DFT results

formula	space group	theory	remark	energy of mixing ΔE_mix (reference states: Ta5As4 and Ta5Sb4, both in space group I4/m) [meV per atom]
Ta5Sb2As2	C2/m, No. 12	revPBE	doubtful: it includes the strain energy of another functional's geometry	-14.26